DFT results

We ran DFT (PBE) on the (111) surface of AuBi2 in Fm-3m (12.3 Å film) and found that its mean distance to the nearest neighbour is 3.052 Å, its distance between the film's outermost nuclei is 10.18 Å and its shortest distance between two atoms is 3.036 Å.
We ran DFT (PBE) on the SiC (010) surface in No. 8 (7.0 Å thick film) and found that its mean distance to the nearest neighbour is 1.708 Å, its distance between the film's outermost nuclei is 5.987 Å and its shortest distance between two atoms is 1.411 Å.
When the (110) surface of rutile ZnF2 in P42/mnm (10.0 Å film) is calculated with DFT (PBEsol), the mean distance to the nearest neighbour is 1.987 Å, the distance between the film's outermost nuclei is 9.214 Å and the shortest distance between two atoms is 1.936 Å.
We ran DFT (PBEsol) on a (110) film of LiIrGa2 (about 8 Å thick, with Cd for the outermost Li) and found that its mean distance to the nearest neighbour is 2.590 Å, its height between the outermost atoms is 8.348 Å and its distance from a replaced site to the nearest atom of the rest of the film is 2.793 Å.
When a (110) film of RhAl (about 8 Å thick, with Zr for the outermost Al) is calculated with DFT (PBE), the mean distance to the nearest neighbour is 2.598 Å, the height between the outermost atoms is 7.114 Å and the distance from a replaced site to the nearest atom of the rest of the film is 2.640 Å.
We ran DFT (PBE) on a (100)-oriented surface of lanthanum iridium silicide LaIrSi$_3$ in No. 107 (6.4 Å thick film) and found that its mean distance to the nearest neighbour is 2.535 Å, its distance between the film's outermost nuclei is 4.413 Å and its shortest distance between two atoms is 2.320 Å.
We ran DFT (PBEsol) on the (11-20) surface of Ge2SbAuTe5 in P3m1 (6.4 Å film) and found that its mean distance to the nearest neighbour is 2.716 Å, its distance between the film's outermost nuclei is 4.325 Å and its shortest distance between two atoms is 2.603 Å.
When the SnTi$_2$N$_3$Br (110) surface in No. 123 (4.3 Å thick film) is calculated with DFT (PBEsol), the mean distance to the nearest neighbour is 2.093 Å, the distance between the film's outermost nuclei is 4.801 Å and the shortest distance between two atoms is 1.826 Å.
We ran DFT (PBEsol) on a (110) slab of intermetallic GaBi (~9 Å thick, outermost Bi replaced by P) and found that its mean distance to the nearest neighbour is 2.484 Å, its height between the outermost atoms is 6.236 Å and its distance from a replaced site to the nearest atom of the rest of the film is 2.342 Å.
When the Pb$_5$S$_4$Te (100) surface in No. 12 (12.4 Å thick film) is calculated with DFT (PBE), the mean distance to the nearest neighbour is 2.822 Å, the distance between the film's outermost nuclei is 10.90 Å and the shortest distance between two atoms is 2.709 Å.
When the Ga$_5$PAs$_2$Sb$_2$ (100) surface in No. 44 (4.2 Å thick film) is calculated with DFT (PBE), the mean distance to the nearest neighbour is 2.444 Å, the distance between the film's outermost nuclei is 2.965 Å and the shortest distance between two atoms is 2.319 Å.
When the intermetallic AuAgSn$_2$ (10$\bar{1}$0) surface in No. 164 (3.7 Å thick film) is calculated with DFT-LDA, the mean distance to the nearest neighbour is 2.686 Å, the distance between the film's outermost nuclei is 1.746 Å and the shortest distance between two atoms is 2.680 Å.
When the intermetallic WCu (100) surface in No. 129 (4.8 Å thick film) is calculated with DFT (PBEsol), the mean distance to the nearest neighbour is 2.476 Å, the distance between the film's outermost nuclei is 3.236 Å and the shortest distance between two atoms is 2.403 Å.
We ran DFT-LDA on the (11-20) surface of Ge3C in P3m1 (5.4 Å film) and found that its mean distance to the nearest neighbour is 2.069 Å, its distance between the film's outermost nuclei is 4.795 Å and its shortest distance between two atoms is 1.493 Å.
We ran DFT (PBE) on the intermetallic Hf$_2$RuNi (110) surface in No. 225 (9.1 Å thick film) and found that its mean distance to the nearest neighbour is 2.693 Å, its distance between the film's outermost nuclei is 6.900 Å and its shortest distance between two atoms is 2.618 Å.
We ran r2SCAN meta-GGA on a (110)-oriented surface of tungsten carbide W$_6$C$_5$ in No. 12 (8.7 Å thick film) and found that its mean distance to the nearest neighbour is 2.022 Å, its distance between the film's outermost nuclei is 7.640 Å and its shortest distance between two atoms is 1.954 Å.
We ran DFT (PBE) on a (100)-oriented surface of lanthanum aluminum oxide LaAlO$_3$ in No. 140 (5.4 Å thick film) and found that its mean distance to the nearest neighbour is 1.961 Å, its distance between the film's outermost nuclei is 4.630 Å and its shortest distance between two atoms is 1.819 Å.
When the (110) surface of half-Heusler YAuSn in F-43m (11.7 Å film) is calculated with r2SCAN meta-GGA, the mean distance to the nearest neighbour is 2.856 Å, the distance between the film's outermost nuclei is 9.904 Å and the shortest distance between two atoms is 2.773 Å.
We ran PBE+D3(BJ) on an atomically thin sheet of Ga$_3$Te$_2$Se in No. 8 (2L) and found that its mean distance to the nearest neighbour is 2.525 Å, its height between the outermost atoms is 12.64 Å and its mean spacing of the layers is 7.292 Å.
We ran DFT (PBE) on a (100)-oriented surface of iron nickel boride FeNiB$_2$ in No. 31 (4.6 Å thick film) (remark: doubtful) and found that its mean distance to the nearest neighbour is 1.940 Å, its distance between the film's outermost nuclei is 3.156 Å and its shortest distance between two atoms is 1.818 Å.
We ran DFT (PBE) on a (11$\bar{2}$0)-oriented surface of platinum telluride PtTe in No. 166 (4.0 Å thick film) and found that its mean distance to the nearest neighbour is 2.495 Å, its distance between the film's outermost nuclei is 2.051 Å and its shortest distance between two atoms is 2.495 Å.
When the (100) surface of Zn5S2Se2Te in Imm2 (4.0 Å film) is calculated with DFT (PBEsol), the mean distance to the nearest neighbour is 2.316 Å, the distance between the film's outermost nuclei is 3.478 Å and the shortest distance between two atoms is 2.235 Å.
We ran DFT (PBE) on a (100) slab of intermetallic Pt$_3$Au$_2$Cu (about 9 Å thick, orientation given in the ordered crystal's axes, with silver in place of the outermost gold) and found that its mean distance to the nearest neighbour is 2.690 Å, its height between the outermost atoms is 7.335 Å and its distance from a replaced site to the nearest atom of the rest of the film is 2.722 Å.
When the B2 ScMg (110) surface in No. 221 (7.6 Å thick film) is calculated with DFT (PBEsol), the mean distance to the nearest neighbour is 3.032 Å, the distance between the film's outermost nuclei is 5.108 Å and the shortest distance between two atoms is 2.974 Å.
When the Ni$_2$GeSi (010) surface in No. 26 (11.5 Å thick film) is calculated with DFT (PBE), the mean distance to the nearest neighbour is 2.305 Å, the distance between the film's outermost nuclei is 9.992 Å and the shortest distance between two atoms is 2.229 Å.
When the (010) surface of Ta2S5 in Pmmn (22.5 Å film) is calculated with DFT (PBEsol), the mean distance to the nearest neighbour is 2.266 Å, the distance between the film's outermost nuclei is 20.59 Å and the shortest distance between two atoms is 2.160 Å.
When the intermetallic WMo$_3$ (110) surface in No. 123 (8.9 Å thick film) is calculated with DFT (PBEsol), the mean distance to the nearest neighbour is 2.649 Å, the distance between the film's outermost nuclei is 6.518 Å and the shortest distance between two atoms is 2.641 Å.
We ran DFT (PBEsol) on an atomically thin sheet of Sn$_3$Ge$_3$H$_2$ (outermost H replaced by Cl) and found that its mean distance to the nearest neighbour is 2.411 Å, its height between the outermost atoms is 13.84 Å and its distance from a replaced site to the nearest atom of the rest of the film is 2.188 Å.
We ran DFT (PBE) on the Cr (001) surface in No. 229 (10.0 Å thick film) (remark: doubtful) and found that its mean distance to the nearest neighbour is 2.410 Å, its distance between the film's outermost nuclei is 8.276 Å and its shortest distance between two atoms is 2.375 Å.
When the cubic CoSe$_2$ (001) surface (11.7 Å thick film) is calculated with DFT (PBE) (remark: doubtful), the mean distance to the nearest neighbour is 2.380 Å, the distance between the film's outermost nuclei is 10.31 Å and the shortest distance between two atoms is 2.340 Å.
We ran r2SCAN meta-GGA on a (101)-oriented surface of ruthenium nickel silicide RuNiSi$_4$ in No. 123 (6.4 Å thick film) and found that its mean distance to the nearest neighbour is 2.303 Å, its distance between the film's outermost nuclei is 4.466 Å and its shortest distance between two atoms is 2.243 Å.
When an atomically thin sheet of Sb2SSeTe in No. 11 (2 monolayers) is calculated with PBE+D3(BJ), the mean distance to the nearest neighbour is 2.760 Å, the height between the outermost atoms is 17.07 Å and the mean spacing of the layers is 9.739 Å.